{"formula": "Sn4Au3", "sg": "#12", "xc": "r2SCAN", "formation energy [eV per atom]": -0.10}
{"formula": "In4N2AsSb", "sg": "#115", "case": "uniaxial strain ε = +0.5% along [100]", "xc": "r2SCAN", "lattice constant c [Å]": 11.64, "density [g/cm³]": 6.258, "mean distance to the nearest neighbour [Å]": 2.360, "shortest distance from As to its first shell of neighbours [Å]": 2.575, "longest distance from As to its first shell of neighbours [Å]": 2.576, "mean transverse strain [%]": -0.202}